First-principles data

Calculations on B19 TiPd with r2SCAN+SOC yield a density of states N(E) averaged over approximately EF ± 0.2 eV of 1.045 states/eV per atom and a mean carrier speed at the Fermi energy of 3.215 10⁵ m/s. Calculations on Ta3Ir2NiZnAl2 (Amm2) with vdW-DF-cx yield a density of states N(E) averaged over approximately EF ± 0.2 eV of 0.370 states/eV per atom. With optB86b-vdW, we obtain for Ta2Nb2Pt (Cm) (+3.6% uniaxial strain along [010], other dimensions held) a density of states N(E) averaged over approximately EF ± 0.2 eV of 0.844 states/eV per atom. With optB88-vdW, we obtain for In2H2IBr3 (P3m1) a density of states N(E) averaged over approximately EF ± 0.2 eV of 0.351 states/eV per atom.